When Ta4WMo5 [P4/mmm] is calculated with DFT (r2SCAN), the volume per atom is 16.5 Å^3/atom. We ran r2SCAN+rVV10 on Ag5Cl8 [C2/m] and found that its ΔH_f is -0.60 eV per atom. When the Rh-Pd-Pt compound Rh4PdPt5 [No. 123] is calculated with r2SCAN+SOC, the magnetocrystalline anisotropy constant is 3.48 MJ/m³, the magnetocrystalline anisotropy (MCA) is 0.64 meV per magnetic atom and the spin magnetisation is 0.07 T. We ran r2SCAN+rVV10 shifted to the HSE06 gap on C7H8BrCuNO [No. 2] and found that its n (λ = 589 nm, E at 6° to a) is 1.67, its principal refractive index at 589 nm (19° from b) is 1.90 and its refractive index (589 nm, 19° from c) is 1.98. When PrPd2Ga [Pnma] is calculated with DFT (r2SCAN), the C_abs/V of a small sphere in water (400–700 nm) is 16 μm²/μm³ and the C_abs/V of a small sphere in water (700–1350 nm) is 5.5 μm²/μm³. When As2O7RbSc [No. 14] is calculated with DFT (r2SCAN), the number of 4p electrons per arsenic atom in filled states is 1.2, the As 4p-band center vs. VBM (occupied states) is -4.44 eV, the number of 2p electrons per oxygen atom in filled states is 5.0 and the O 2p-band center vs. VBM (occupied states) is -2.05 eV. We ran DFT (r2SCAN) on the Y-Sc compound Y3Sc [No. 63] and found that its volume per atom is 31.5 Å^3/atom. We ran DFT (r2SCAN) on Nb4InC2As [P-6m2] and found that its bulk modulus B_0 is 183 GPa. We ran DFT (r2SCAN) on BaAuGe (barium gold germanide) [No. 194] and found that its ΔH_f is -0.72 eV per atom. When C6H5FN2O [No. 14] is calculated with hybrid DFT (HSE06), the computed band gap E_g is 3.73 eV. We ran DFT (r2SCAN) on the La-Ni-Zn compound La6NiZn5 [No. 71] and found that its N(E_F) is 0.69 per eV per atom. When the Sc-Cu-Zn compound Sc2CuZn5 [No. 63] is calculated with DFT (r2SCAN), the dip position in the reflection spectrum is 440 nm and the reflectance R(λ_dip) is 39 %. When C8H21NO4S [No. 2] is calculated with r2SCAN+rVV10, the N-site V_zz is 1.82 ×10²¹ V/m², the EFG asymmetry parameter η at the N site is 0.99, the N quadrupolar coupling constant C_Q (absolute value) is 0.900 MHz, the highest N NQR frequency is 0.897 MHz, the S-site V_zz is 5.28 ×10²¹ V/m² and the EFG asymmetry parameter η at the S site is 0.15. We ran r2SCAN shifted to the HSE06 gap on Na4CeTb3S8 (sodium cerium terbium sulfide) [No. 166] and found that its refractive index n (λ → ∞) is 2.06, its ε_inf is 4.25, its refractive index n (λ = 589 nm) is 2.12, its birefringence in the long-wavelength limit is 0.100, its optical anisotropy Δn (589 nm) is 0.114 and its Abbe value is 25. When the Ta-Nb-Mo compound Ta5NbMo4 [No. 123] is calculated with DFT (r2SCAN), the shear modulus is 63.1 GPa, the modulus of elasticity is 173 GPa, the Poisson's ratio ν is 0.37, the volumetric mass density is 13.6 g/cm^3, the modulus of hydrostatic compression is 225 GPa and the universal anisotropy factor A_U is 0.49. We ran DFT (r2SCAN) on the Ca-Rh-Pd compound Ca4RhPd2 [No. 166] and found that its imaginary dielectric function ε_2 (interband only) at 3 eV is 4.1 and its imaginary dielectric function ε_2 (interband only) at 5 eV is 4.3.